α-cristobalite SiO2(101) with 4.9 NH2 per nm², (cyclopentadienyl)tris(dimethylamido)hafnium adsorbed, 1.63 nm² cell, gas at 10 Pa by transition-state theory on ωB97M-V//r2SCAN+rVV10 (remark: not checked against measurements; the slab has a lower form; the surface is metastable, as it has a lower form) => base-10 logarithm of the equilibrium fractional coverage of the intact adsorbate at 250 °C, without reactions -6.5
non-crystalline HfO2 with 6.7 surface OH groups per square nanometer, reaction [C2H5O]* + Hf(NEtMe)4 → NEtMe* + [C2H5O]Hf(NEtMe)3 (Hf(NEtMe)4 = tetrakis(ethylmethylamido)hafnium) at a full inhibitor layer of ethanol (bound by EtOH + OH* → C2H5O* + H2O; 5.9 per nm²), surface cell area 1.19 nm² by r2SCAN+rVV10 (remark: not checked against measurements; crowded by its periodic images; from a constrained structure, not a true saddle; one patch of a glass that a learned potential made) => Ea from the adsorbed state 2.89 eV
non-crystalline InGaZnO4 with 6.9 surface OH groups per square nanometer, (1-ethyl-1,4-cyclohexadiene)(ethylbenzene)ruthenium adsorbed, surface cell area 1.16 nm² by transition-state theory on r2SCAN+rVV10 (remark: not checked against measurements; crowded by its periodic images; one patch of a glass that a learned potential made; the slab has a lower form) => kB T² d ln k_des/dT for molecular desorption at 250 °C 1.14 eV, log10 of the pre-exponential factor for molecular desorption in s⁻¹ at 250 °C 18.5, base-10 logarithm of the rate constant for desorption of the intact molecule in s⁻¹ at 150 °C 4.9, base-10 logarithm of the rate constant for desorption of the intact molecule in s⁻¹ at 250 °C 7.5, base-10 logarithm of the rate constant for desorption of the intact molecule in s⁻¹ at 350 °C 9.2, base-10 logarithm of the rate constant for desorption of the intact molecule in s⁻¹ at 450 °C 10.5
amorphous Ta2O5 surface with 4.7 OH per nm², after dissociative adsorption Ru(chd)(CO)3 → Ru(chd)(CO)2* + CO, reaction Ru(chd)(CO)2* + H2 → RuH(CO)2(chd·H)* (and then RuC8H10O2 leaves to the gas), surface cell area 1.27 nm² by HSE06-D3(BJ)//r2SCAN+rVV10 (remark: not checked against measurements; one patch of a glass that a learned potential made; the precursor's own reaction is doubtful; the slab has a lower form) => E(adsorbed products) − E(separated reactants) -0.63 eV, reaction energy including product desorption, relative to the separated reactants 0.76 eV, ΔE_des (gaseous product) 1.39 eV
clean (0001) facet of Ru, reaction Al(iBu)3 → Al(iBu)2* + iBu* (Al(iBu)3 = triisobutylaluminium) at a full inhibitor layer of aniline (bound by aniline → C6H6N* + ½ H2; 1.9 per nm²), less one molecule per cell,, 10 Pa gas pressure, 1.57 nm² cell by transition-state theory on optB88-vdW//r2SCAN+rVV10 (remark: not checked against measurements; from a constrained structure, not a true saddle; with estimated vibrations) => log10 of the rate constant of the reverse reaction in s⁻¹ at 250 °C 9.3, log10 of the site-normalised forward rate (s⁻¹) at 250 °C, reverse step neglected 4.2
hydroxylated m-ZrO2(-111) surface (4.5 bridging OH/nm²), reaction O-H* + HfCp2Cl2 → O-Hf(C5H5)Cl2* + CpH (HfCp2Cl2 = dichlorobis(cyclopentadienyl)hafnium), 10 Pa gas pressure, 1.33 nm² cell by transition-state theory on r2SCAN+rVV10 (remark: this method missed its lab check on sticking probabilities; a higher saddle may lie on the way; a lower path may exist; other bonds change too) => log10 of the rate constant of the reverse reaction in s⁻¹ at 250 °C 9.5, log10 of the probability of reaction per gas-surface collision at 250 °C -0.1
w-CoO(0001) with a bridging OH density of 5.7 × 10¹⁴ cm⁻² (Co native oxide model), reaction Ru(cymene)(chd) → Ru(cymene)* + chd (Ru(cymene)(chd) = (1,3-cyclohexadiene)(p-cymene)ruthenium), surface cell area 1.40 nm² by HSE06-D3(BJ)//r2SCAN+rVV10 (remark: not checked against measurements) => E(adsorbed products) − E(separated reactants) 0.13 eV, reaction energy including product desorption, relative to the separated reactants 0.87 eV, ΔE_des (gaseous product) 0.74 eV
bare W(110), reaction C4H7O* + H2O → C4H8O + OH* at a full inhibitor layer of butanoic acid (bound by nPrCOOH → C4H7O* + O* + ½ H2; 4.0 per nm²), 1.48 nm² cell by rev-vdW-DF2//r2SCAN+rVV10 (remark: r2SCAN+rVV10 missed its lab check on layers' densities and losses) => Ea from the adsorbed state 0.44 eV, ETS relative to the separated reactants 0.06 eV, E(adsorbed products) − E(separated reactants) -1.06 eV, reaction energy including product desorption, relative to the separated reactants 0.77 eV, ΔE_des (gaseous product) 1.83 eV